Calculated properties

Q: What does harmonic transition-state theory on r2SCAN+rVV10//rev-vdW-DF2 give for Si₂H₆* → SiH₃SiH₂* + H*, Ir(111), 2.5 Me-amd nm⁻² precoverage (1.61 nm² cell, Me-amd: N,N'-dimethylacetamidinate) (remark: the same calculation in rev-vdW-DF2 missed its lab check on clean surfaces' barriers; a bond is so stretched that an adsorbate may be little more than its pieces; the saddle is mainly another motion than the bond's breaking; further bonds break past the saddle)?
A: The 300 °C reverse rate constant per site at unit coverages, log10(k/s⁻¹) is -10.9.

Task: estimate the TASK result for an O-vacancy defect close to the Al₂O₃-on-GaAs(001) interface (GaAs termination: Ga) (4.7 Å into the amorphous Al2O3 from interface 2, the lower cation-terminated (001) face of GaAs against Al2O3, at a site bonded to 4 Al) (remark: one site in one model; a metastable level in HSE06; the same calculation in HSE06 missed its lab check).
Answer: ε(+1/0) − E_VBM, GaAs 0.65 eV

Q: What does PBEsol on HSE06 geometries give for an O vacancy (charge +2; 4.5 Å into the orthorhombic Hf0.5Zr0.5O2 from the interface; nearest its centre are O at 2.1 Å, O at 2.3 Å and Zr at 2.3 Å) in a stack of orthorhombic Hf0.5Zr0.5O2(100) on amorphous SiO2 (remark: atoms' shifts narrowly missed their lab check; one small model of the interface; the alloy is an ordered stand-in)?
A: The defect-induced chemical shift of the oxygen 1s binding energy (initial state, one atom, lower-valued of 2 environments at 2.7 Å from the defect centre) is 0.28 eV, the defect-induced initial-state O 1s binding-energy shift for one atom 2.7 Å from the defect center (higher-valued of 2 site types at that distance) is 0.53 eV, the initial-state O 1s BE with the defect minus that without it, for one atom 2.8 Å from the defect center is 0.19 eV, the initial-state O 1s BE with the defect minus that without it, for one atom 2.9 Å from the defect center is 0.23 eV, the initial-state O 1s BE with the defect minus that without it, for one atom 3.0 Å from the defect center is 0.26 eV and the initial-state Zr 3d BE with the defect minus that without it, for one atom 3.2 Å from the defect center is 0.19 eV.

Q: What does r2SCAN on r2SCAN+rVV10 geometries give for an O atom (in C2F3O2; bonded to C, and to In of the surface; one of 2 alike) of the adsorbed product of the step OH* + CF3COOH → O2CCF3* + H2O on hydroxylated bixbyite In2O3(111), with 3.4 bridging OH per nm² (coverage 0.56 per nm²) (remark: the product may have lower forms)?
A: The Bader charge on O in the ground state is -1.22 e, the final-state Bader charge of O, including the core-hole charge is -0.70 e, the extra electrons in the adsorbate's Bader volumes with the core hole relative to the ground state (overestimate of charge transfer) is 0.19 and the range (max − min) of O 1s shifts over like atoms in the initial-state approximation is 0.17 eV.

Q: What does r2SCAN ΔSCF on r2SCAN+rVV10 geometries give for a C atom (in C8H24N4Ta; bonded to 3 H and N; one of 8 alike) of the adsorbed product of the step Ta(NMe2)5 → Ta(NMe2)4* + NMe2* on clean Ge(100)-p(2×2) with buckled dimers (at a coverage of 0.78/nm²) (remark: not checked against measurements; the product may have lower forms)?
A: The C 1s BE shift, ref. C bonded to 3 H and N in gaseous Ta(NMe2)5 is 0.15 eV, the initial-state part of the C 1s shift (relative to C bonded to 3 H and N in gaseous Ta(NMe2)5) is 1.74 eV and the final-state (screening) part of the C 1s shift (relative to C bonded to 3 H and N in gaseous Ta(NMe2)5) is -1.59 eV.

Q: What does r2SCAN molecular dynamics give for the recoil ejection of TiO from the surface of TiN(100) with 2 O substituted for each N at 11.2 per nm², from the bare surface (collective kick of the TiO unit (shared ligands in) along the surface normal, outward, 4 Ti–O and 2 O–Ti bonds to the surface, Ti at −0.44 Å relative to the highest atom, 0.71 nm² cell, 0 K, one 11.08 eV trajectory)?
A: The kinetic energy of TiO along the surface normal at t = 9.19 fs is 9.76 eV, the kinetic energy of TiO along the surface normal at t = 19.46 fs is 7.86 eV, the kinetic energy of TiO along the surface normal at t = 30.88 fs is 5.66 eV, the kinetic energy of TiO along the surface normal at t = 44.63 fs is 3.65 eV, the kinetic energy of TiO along the surface normal at t = 61.09 fs is 2.13 eV and the kinetic energy of TiO along the surface normal at t = 83.55 fs is 1.25 eV.

Q: What does r2SCAN+rVV10 give for the reaction H* + H* → H2(g) (recombinative desorption) at neighbouring atoms of two dimers in one row (Si-H and Si-H) on H-covered Si0.25Ge0.75(001)-2×1, strained to the lattice of Si (−3.0%) (2.36 nm² supercell) (remark: one random arrangement of the alloy)?
A: The H–H separation in the transition state (bond formed in the reaction) is 0.78 Å, the interatomic Si-H distance at the TS for the shorter of two bonds that break is 2.40 Å and the transition-state Si-H bond length, longer of the two bonds broken is 2.41 Å.

Q: What does r2SCAN give for C interstitial defect in the vicinity of the nitrided SiO₂/4H-SiC{0001} polar-face interface (0.6 Å into the amorphous SiO2 from interface 2, the C face, (000-1), of 4H-SiC against nitrided SiO2, bonded to 2 C at charge +2, bonded to 1 C + 3 Si at charge -2) (remark: one site in one model; includes a wider rearrangement of the stack; its rebonding leaves an atom further out short of a bond; the defect moves or rebonds away from this site; not converged with the cell's size; its depth differs with its charge; the same calculation in HSE06 missed its lab check)?
A: The defect effective U parameter centered on charge state +1 is 2.68 eV, the defect effective U parameter centered on charge state 0 is 2.48 eV and the defect effective U parameter centered on charge state -1 is 0.49 eV.

Task: estimate the LDA result for cation-deficient rocksalt ZnO with 12.5% Ga and 6.25% compensating vacancies on the cation sublattice (cell and ions relaxed to zero stress, single Zn₃₉Ga₆O₄₈ SQS cell).
Answer: a-axis length 4.201 Å

Task: estimate the ωB97M-V/SMD//B3LYP-D4 result for Cl⁻-mediated splitting of WO₂(OH)-OWO₂OH (WO₃ model cluster) at its W–O bond under aqueous conditions (3 added explicit waters, c(etchant) = 1 mol/L, via initial addition of the new group to the metal) (remark: this method missed its lab check; no saddle was found, so a constrained structure stands in for it; includes the metal's uptake of water; the metal may hold too few waters; forms with a further bridge, which can be much lower, were left out).
Answer: free energy of the second transition state (W–O bond breaking) relative to the isolated reactants at 25 °C -8.0 kJ/mol

Q: What does r2SCAN give for the W_Mo-H_i pair in Mo (Im3̄m) (108-site supercell, pair separation 1.84 Å, 2 common host neighbors, H coordinated by 3 Mo) (remark: not checked against measurements)?
A: The binding energy E_b (positive values indicate an attractive interaction) is -0.070 eV.

Task: estimate the r2SCAN+rVV10 result for initially bare NiSi(010), in the setting Pnma, whose b is the shortest axis, after adsorbing 10.6 O per nm² (1.13 nm² cell) (remark: a rebuilt layer, which a real surface needn't reach; from a provisional projection; the starting surface has a lower form).
Answer: mean pre-modification ICOHP of the unbroken back bonds to Ni for a lifted surface Si atom that binds 1 added O -1.91 eV and ⟨ICOHP⟩ of intact Si–Ni back bonds after modification (lifted surface Si carrying 1 added O) -2.26 eV

Q: What does r2SCAN+rVV10 give for the band of the umbrella of CH3 bonded to C (mixed with the bend of CH bonded to two C and O; 5 modes per cell) at the reacting site after the step O-SiMe3* + [AlMe2(OiPr)]2 → O-Al2Me3(OiPr)2* + SiMe4 (earlier: SiMe3(NMe2) binds at O-H and loses NMe2 as HNMe2) on alpha-cristobalite SiO₂ (101) surface carrying 4.9 × 10¹⁴ single silanols/cm² (cell area 1.6 nm²) (remark: not checked against measurements; the product may have lower forms)?
A: The integrated IR absorption intensity per cell, polarised along the surface normal is 21 km/mol.

Q: What does r2SCAN give for an In atom (bonded to 6 O; 3.83 Å from the defect) at interstitial H (charge -1; as H on metal; nearest metals Ga at 1.5 Å, In at 2.3 Å, Ga at 3.4 Å, Ga at 3.7 Å and Zn at 3.8 Å) in amorphous In-Ga-Zn oxide (In:Ga:Zn = 3:2:1) (remark: such values missed their lab check, which had only other elements; a learned potential made the glass; usually not the lowest form at this charge; includes a lasting rearrangement of the glass)?
A: The C_Q(¹¹⁵In) is 397 MHz and the asymmetry η_Q of the quadrupole coupling tensor is 0.45.

Task: estimate the r2SCAN+rVV10 result for a 5-atom Sb cluster on monolayer 1T-HfS2 (lowest form found, unreacted with the surface) (remark: this method missed its lab check).
Answer: energy gain per atom on clustering of isolated adatoms (positive if clustering is favourable) 1.85 eV, detachment energy of one atom to an isolated adatom 1.58 eV, binding energy per atom relative to free atoms (positive = bound) 2.32 eV and fragmentation energy into adsorbed clusters of 3 and 2 atoms 2.32 eV

Task: estimate the r2SCAN+rVV10 result for SiH(NMe2)3 adsorbed on bare InP(110) (coverage 0.68 per nm², intact).
Answer: net charge of the adsorbed species by Bader partitioning 0.09 e and vacuum-level change caused by the adsorbate -1.34 eV

Q: What does HSE06 on r2SCAN geometries give for a Zn atom (bonded to 4 O; 3.46 Å from the defect) at an O vacancy holding one H (charge +1; as H on metal; the missing O was bonded to 2 In and 2 Zn; nearest metals Zn at 1.8 Å, In at 2.0 Å, In at 2.5 Å, Zn at 2.7 Å and In at 3.5 Å) in amorphous InGaZnO_x (In/Ga/Zn molar ratio 2/1/3) (remark: such values missed their lab check; a learned potential made the glass)?
A: The zinc-67 quadrupolar coupling C_Q is -16.0 MHz.

Q: What does r2SCAN give for substitutional Ti on the Hf site (TiHf) in hafnon (HfSiO₄) (net spin moment: 1 μB for charge -1, 2 μB for charge -2) (remark: such energies were too low in their lab check)?
A: The vertical electron photoionization energy of the defect in charge state -2 is 1.44 eV and the vertical luminescence energy for valence-band hole capture, initial defect charge -2 is 4.55 eV.

Q: What does HSE06 on r2SCAN geometries give for an O atom (bonded to 2 In and 2 Zn; 3.44 Å from the defect) at interstitial H (charge -1; as H on metal; nearest metals In at 1.8 Å, In at 1.9 Å, Zn at 2.6 Å, In at 3.2 Å and Zn at 3.5 Å) in amorphous In-Zn oxide (In:Zn = 2:1) (remark: such values missed their lab check; a learned potential made the glass; usually not the lowest form at this charge)?
A: The NQCC C_Q for ¹⁷O is -1.54 MHz.

Q: What does LC-ωPBE-D3(BJ)/SMD//B3LYP-D4 give for the aqueous cleavage of the Ge-O bond of GeH(SiH3)2-OH (a cluster model of SiGe) by HF (3 further explicit waters, etchant at 1 mol/L, associative path) (remark: this method missed its lab check)?
A: The reactant-complex free energy at 25 °C, referenced to the free reactants is 16.0 kJ/mol, the Gibbs free energy of the first transition state (Ge-F bond formation and 4 H transfers) relative to the separated reactants at 25 °C is 60.7 kJ/mol, the ΔG(separated reactants → intermediate adduct) at 25 °C is 8.1 kJ/mol and the relative Gibbs energy of the post-reaction complex (25 °C, separated reactants as zero) is 9.5 kJ/mol.

Task: estimate the PBEsol on HSE06 geometries result for substitutional Bi on the Sn site (BiSn) in rutile SnO₂ (charge 0, spin 1/2, about D2h symmetry, nucleus: Sn with 6 O at 2.05 to 2.08 Å, 3.25 Å from the atom with the most spin, mean of 2 alike) (remark: the isotropic part lacks core polarization).
Answer: a_iso(¹¹⁹Sn) -275 MHz and anisotropic part (A∥ − a)/2 of the ¹¹⁹Sn hyperfine interaction 0.47 MHz

Task: estimate the HSE06 result for the Mn-B pair (MnGa–BGa) in GaN (charge +1, spin 3/2, about C1 symmetry, nucleus: B with 4 N at 1.65 to 1.67 Å, part of the defect, 3.15 Å from the atom with the most spin) (remark: in a test radical the isotropic part was over 25% off the all-electron value).
Answer: boron-11 hyperfine tensor eigenvalue closest to zero 4.05 MHz, ¹¹B principal hyperfine component A_2 (intermediate in magnitude) 4.35 MHz, largest-magnitude principal value of A(¹¹B) 7.23 MHz and core-polarization contribution to the ¹¹B isotropic hyperfine coupling constant -0.41 MHz

Q: What does rev-vdW-DF2 give for the reaction Si3H8* → SiH3SiHSiH3* + H* on Si-terminated tetragonal WSi2(112) precovered with 9.6 Si per nm² (1.24 nm² cell) (remark: this method missed its lab check on clean surfaces' barriers; it binds differently on the clean surface)?
A: The transition-state energy relative to that on the clean surface, both referenced to the gas phase is -0.27 eV.

Task: estimate the DD-PBE0 on HSE06 geometries result for Hf on Al's site next to Ti on Al's site in wurtzite AlN (P63mc) (charge -1, spin 3/2, about C1 symmetry, nucleus: Al with 4 N at 1.82 to 1.91 Å, 3.12 Å from the atom with the most spin) (remark: the ground state is unsure).
Answer: ²⁷Al C_Q -3.54 MHz and ∫(ρ↑ − ρ↓) dV over the atom's Voronoi cell 0.018 electrons